Simulation summary

β-Si3N4(0001) with 6.0 NH2 and 6.0 NH per nm², etch step (*N)2SiF2 + PF5(g) → (*N)SiF3 + *N(PF4) (PF5 breaking the Si-N back bond; once the site has reacted with 1 HF; the site also has a dative bond to *NH2), 1.50 nm² cell by HSE06-D3(BJ)//r²SCAN+rVV10 (remark: not checked against measurements) => energy change on adsorption of the intact reactant (negative if bound) -0.18 eV, product energy relative to the separated reactants 0.68 eV
bare GaAs(001)-c(4×4) (β structure), reaction In(CH3)3(g) → In(CH3)2* + CH3* (dissociative adsorption) at the two atoms of one dimer (bare As and bare As), central dimer of the block, 1.28 nm² surface cell by HSE06-D3(BJ)//r²SCAN+rVV10 (remark: not checked against measurements) => energy of adsorption before reaction, with negative values for bound states -0.78 eV, reaction energy from separated reactants to product -1.70 eV
iridium (111) with 1/4 ML of oxygen adsorbed in fcc hollows (2×2), reaction Ru(EtCp)2 → Ru(EtCp)* + EtCp* (dissociative adsorption), periodic surface cell, 1.02 nm² by r²SCAN+rVV10 (remark: not checked against measurements) => energy of adsorption before reaction, with negative values for bound states -1.70 eV, reaction energy from separated reactants to product -1.43 eV, reaction energy for the lowest-energy site found, from separated reactants to product -1.90 eV
Si₀.₅Ge₀.₅(100)-(2×1) with one Cl per dimer atom, etch step (*Ge)(*Si)(*SiCl)GeCl + Cl(g) → (*Si)(*SiCl)GeCl2 + *Ge• (Cl• breaking the Ge-Ge back bond), at a site where one Ge atom starts bonded to Cl at 2.16, Si at 2.41, Si at 2.47, Ge at 2.44 Å, 1.22 nm² cell by r²SCAN+rVV10 (remark: not checked against measurements; one random arrangement of the alloy; without the halogen atom's spin-orbit coupling) => energy of adsorption before the reaction step (negative if bound) -0.32 eV
silanol-terminated SiO₂(101) in the α-cristobalite structure, αOH = 4.9 OH/nm² (single silanols only), reaction O-H* + V(NMe2)4 → O-V(NMe2)3* + HNMe2 (first ligand exchange), periodic surface cell, 1.63 nm² by rev-vdW-DF2//r²SCAN+rVV10 (remark: not checked against measurements) => energy of adsorption before reaction, with negative values for bound states -0.87 eV, reaction energy after desorption of the gaseous product, relative to the separated reactants -0.93 eV, reaction energy at the most stable site found, from separated reactants to separated products -1.19 eV, reaction energy from separated reactants to adsorbed products, before desorption -1.09 eV, energy needed to release the adsorbed product into the gas phase 0.16 eV
clean InP(110), reaction Si2H6(g) → SiH3* + SiH3* (dissociative adsorption; SiH3 goes to the In atom and SiH3 to the P atom) at two top atoms that face each other across a trough (bare In and bare P), 1.47 nm² cell by RPBE//r²SCAN+rVV10 (remark: not checked against measurements) => energy change on reactant adsorption (adsorbed minus separated) 0.20 eV, reaction energy ΔE (separated reactants → product) 0.18 eV
Si(111) with a single hydrogen atom chemisorbed on each first-layer silicon atom, etch step (*Si)3Si(OCH3) + H2O(g) → (*Si)2Si(OCH3)(OH) + *SiH (H2O breaking the Si-Si back bond), supercell cross-section 1.15 nm² by HSE06-D3(BJ)//r²SCAN+rVV10 with a CCSD(T) cluster correction (remark: not checked against measurements) => energy change on adsorption of the intact reactant (negative if bound) -0.24 eV, product energy relative to the separated reactants 0.00 eV
clean InAs(110), reaction CBr4(g) → CBr3* + Br* (dissociative adsorption; CBr3 goes to the In atom and Br to the As atom) at two bonded surface atoms (bare In and bare As), 1.57 nm² cell by RPBE//r²SCAN+rVV10 (remark: not checked against measurements) => energy of adsorption before reaction, with negative values for bound states 0.11 eV, reaction energy for the lowest-energy site found, from separated reactants to product -0.98 eV
LaF3(0001), ligand transfer F* + GeCl4 → Cl* + GeFCl3, which hands Cl to a top La atom (originally bonded to 9 F), 1.33 nm² cell by ωB97M-V//r²SCAN+rVV10 (remark: not checked against measurements; other bonds change too) => energy of adsorption before the reaction step (negative if bound) -0.73 eV, ΔEr from isolated reactants to desorbed products -0.12 eV, reaction energy from the separated reactants to the adsorbed products, before desorption -1.07 eV, energy of the desorbed gaseous product relative to its adsorbed state 0.95 eV
H/InN(0001), with the reaction site excluded from the H coverage, reaction In(CH3)3(g) + NH2* → NH(In(CH3)2)* + CH4(g) (exchange with a surface group; the two bonds swap partners) at a surface In atom, 0.75 ML H coverage, H on an adjacent In, 1.30 nm² surface cell by rev-vdW-DF2//r²SCAN+rVV10 (remark: not checked against measurements; the surface rearranged as it relaxed) => energy of adsorption before reaction, with negative values for bound states -0.53 eV
clean AlN(101̄0) surface, etch step *AlCl + Cl2(g) → *AlCl-Cl + Cl (on 1 Al), where Cl is shared with Al (Cl2 splitting its Cl-Cl bond; once the site has reacted with 1 Cl2), supercell cross-section 0.93 nm² by rev-vdW-DF2//r²SCAN+rVV10 (remark: not checked against measurements) => energy change on adsorption of the intact reactant (negative if bound) -1.10 eV
(2×1) Ge(100) with one hydrogen atom chemisorbed on each atom of the surface dimers, etch step (*Ge)2(*GeH)GeF + HF(g) → (*Ge)2GeF2 + *GeH2 (HF breaking the Ge-Ge dimer bond), supercell cross-section 1.28 nm² by HSE06-D3(BJ)//r²SCAN+rVV10 with a ωB97M-V cluster correction (remark: not checked against measurements) => energy change on adsorption of the intact reactant (negative if bound) -0.49 eV
hydroxylated monoclinic HfO₂ (1̄11) with terminal and bridging OH densities of 2.3 and 2.3 nm⁻² respectively, reaction O-H* + TiI4 → O-TiI3* + HI (first ligand exchange), slab area 1.31 nm² per cell by HSE06-D3(BJ)//r²SCAN+rVV10 (remark: not checked against measurements) => energy change on reactant adsorption (adsorbed minus separated) -2.43 eV, ΔE from infinitely separated reactants to infinitely separated products -2.07 eV, reaction energy from separated reactants to separated products at the most favorable site found -2.13 eV, reaction energy from isolated reactants to adsorbed products (before desorption) -2.98 eV, energy change on desorption of the product molecule (adsorbed → gas) 0.91 eV
hydroxylated α-Al₂O₃(0001) surface (15.3 bridging OH nm⁻²), reaction O-H* + Sb(NMe2)3 → O-Sb(NMe2)2* + HNMe2 (first ligand exchange), periodic surface cell, 1.37 nm² by r²SCAN+rVV10 (remark: not checked against measurements) => energy of adsorption before reaction, with negative values for bound states -0.85 eV, reaction energy after desorption of the gaseous product, relative to the separated reactants -0.94 eV, reaction energy at the most stable site found, from separated reactants to separated products -1.07 eV, reaction energy from separated reactants to adsorbed products, before desorption -0.55 eV
otherwise H-covered 4H-SiC(11-20), reaction SiCl3CH3(g) → SiCl2CH3* + Cl* (dissociative adsorption; SiCl2CH3 goes to the C atom and Cl to the Si atom) at two bonded surface atoms (bare Si and bare C), 1.07 nm² cell by r²SCAN+rVV10 (remark: not checked against measurements) => energy change on reactant adsorption (adsorbed minus separated) -0.65 eV, reaction energy ΔE (separated reactants → product) -1.43 eV
bare In₀.₅Ga₀.₅As(110) surface, reaction Ga(CH3)3(g) → Ga(CH3)2* + CH3* (dissociative adsorption; Ga(CH3)2 goes to the As atom and CH3 to the Ga atom) at two bonded surface atoms (bare Ga and bare As), periodic surface cell, 1.46 nm² by ωB97M-V//r²SCAN+rVV10 (remark: not checked against measurements; one random arrangement of the alloy) => energy of adsorption before reaction, with negative values for bound states -1.00 eV, reaction energy from separated reactants to product -1.40 eV
HfF₄(100) facet, ligand transfer F* + SiCl4 → Cl* + SiFCl3, which hands Cl to a top Hf atom (originally bonded to 6 F; already with 2 Cl in place of as many F), 1.52 nm^2 surface supercell by ωB97M-V//r²SCAN+rVV10 (remark: not checked against measurements) => energy of adsorption before the reaction step (negative if bound) -0.39 eV
OH-terminated anatase TiO₂(001) with 4.7 terminal OH groups per nm², reaction OH* + N2H4 → NHNH2* + H2O (surface group's replacement), periodic surface cell, 1.28 nm² by r²SCAN+rVV10 (remark: not checked against measurements) => energy of adsorption before reaction, with negative values for bound states -1.12 eV, reaction energy after desorption of the gaseous product, relative to the separated reactants 0.32 eV, reaction energy at the most stable site found, from separated reactants to separated products -0.05 eV, reaction energy from separated reactants to adsorbed products, before desorption -0.40 eV, energy needed to release the adsorbed product into the gas phase 0.72 eV
OH-covered a-InGaZnO₄ with 6.9 OH sites per nm², reaction O-H* + Zr(NEtMe)4 → O-Zr(NEtMe)3* + HNEtMe (first ligand exchange), slab area 1.16 nm² per cell by HSE06-D3(BJ)//r²SCAN+rVV10 (remark: not checked against measurements; crowded by its periodic images; one patch of a glass that a learned potential made) => energy change on reactant adsorption (adsorbed minus separated) -2.39 eV